DFT results

crystal, symmetry, theory, remark, magnetic moment [μ_B/atom]
TaZnAl2, P4/mmm, r2SCAN, -, 0.00
Sc6Ni15Si7, R-3m, r2SCAN, -, 0.00
Ba2NiScGeO3, P4/nmm, r2SCAN+rVV10, -, 0.00
CaNiGa2, Cmcm, r2SCAN, -, 0.00
Cu2Pd8GaRh2Te20Cl3, P-3m1, r2SCAN+rVV10, -, 0.00
Fe7Si3O10(OH)8, P1, r2SCAN+U+rVV10, the magnetic order is undecided, 0.56
Y3Sb, P42/n, r2SCAN, the magnetic order is undecided, 0.00
Co3Ni3Pt8, C2/m, r2SCAN, the magnetic order is undecided, 0.83
KIr4Si3, P4/mmm, r2SCAN, -, 0.00
Cu4Te5S, Pmmn, r2SCAN, -, 0.00
ScHfOs2, Fm-3m, PBEsol, -, 0.00
Cu2Ga2TeS3, C2, r2SCAN, -, 0.00